compound  space group  functional  result
La₂PdAu  Pmma, orthorhombic  r²SCAN  ρ_calc 9.04 g/cm3; formation energy ΔEcp relative to the most competing phases 3 meV atom⁻¹; cohesion energy 4.72 eV/atom; D(EF) 0.78 per eV per atom
InOI  Pmmn, orthorhombic  r2SCAN+rVV10  ρ_calc 5.91 g/cm3; formation energy ΔEcp relative to the most competing phases 35 meV atom⁻¹; cohesion energy 3.61 eV/atom